CdI2-type S2Si / r2SCAN+rVV10 / m_n* parallel to the (001) plane: 0.27 m_0 / conduction-band effective mass along c: 4.3 m_0
Np2Rb2S6Zn (C2/m, No. 12) / r2SCAN+rVV10 / magnetization M: 0.00 Bohr magnetons per atom
double perovskite CaO6Sr2U / r2SCAN / elastic tensor component C44: 59.0 GPa / elastic tensor component C55: 50.9 GPa / elastic tensor component C66: 47.6 GPa / elastic tensor component C15: -2.1 GPa / elastic tensor component C25: -5.6 GPa / elastic tensor component C35: 9.5 GPa
PSbSe3 (Pnma, No. 62) / r2SCAN+rVV10 / CBM effective mass: 0.17 m_0